With transition-state theory on HSE06-D3(BJ)//r2SCAN+rVV10 with a ωB97M-V cluster correction, we obtain for the reaction SiH3Cl(g) → SiH2Cl* + H* (dissociative adsorption) at two bonded surface atoms (bare Si and bare Si) on H/Si(110) surface, H-covered everywhere but the reaction site (surface supercell of 1.25 nm²) (remark: r2SCAN+rVV10 missed its lab check on barriers) a log₁₀ of the rate of crossing the barrier from the gas, per free site, in s⁻¹, at p = 1 Torr and T = 400 °C of 2.1, a log₁₀ of the rate of crossing the barrier from the gas, per free site, in s⁻¹, at p = 1 Torr and T = 600 °C of 2.0, a log₁₀ of the rate of crossing the barrier from the gas, per free site, in s⁻¹, at p = 1 Torr and T = 800 °C of 2.0, a log₁₀ of the rate of crossing the barrier from the gas, per free site, in s⁻¹, at p = 1 Torr and T = 1000 °C of 2.0, a common logarithm of the rate constant in s⁻¹ for the adsorbed reactant to cross the barrier at 400 °C of 9.9 and a common logarithm of the rate constant in s⁻¹ for the adsorbed reactant to cross the barrier at 600 °C of 10.4. Calculations on the reaction O-SiHCl2* + NH2 → O-SiCl2* + NH3 (hydrogen abstraction by a radical; following O-H* + SiHCl3 → O-SiHCl2* + HCl; the grafted Si is bonded to one O of the surface) on (101) surface of α-cristobalite SiO₂ with 4.9 Q³ silanols per nm² (simulation cell of area 1.63 nm²) with transition-state theory on HSE06-D3(BJ)//r2SCAN+rVV10 with a CCSD(T) cluster correction (remark: not checked against measurements; depends by tenths of an eV on whether the radical is hydrogen-bonded; depends on whether the radical takes a hydrogen bond) yield a base-10 logarithm of the forward reaction rate (s⁻¹ per vacant site) for the gaseous reactant at 1 Torr and 100 °C of 0.1, a base-10 logarithm of the forward reaction rate (s⁻¹ per vacant site) for the gaseous reactant at 1 Torr and 200 °C of 0.9, a base-10 logarithm of the forward reaction rate (s⁻¹ per vacant site) for the gaseous reactant at 1 Torr and 300 °C of 1.5 and a base-10 logarithm of the forward reaction rate (s⁻¹ per vacant site) for the gaseous reactant at 1 Torr and 400 °C of 1.9.